HSE06 + Boltzmann transport with a constant mean free path gives Mg₃Ir in P6₃/mmc (r2SCAN-optimized geometry) (remark: the same calculation in r2SCAN missed its lab check) an apparent carrier density from the size of the mean Hall coefficient at 295 K of 7.75 ×10²² cm⁻³ and a Hall mobility at 295 K per nm of mean free path of 0.540 cm²/(V s).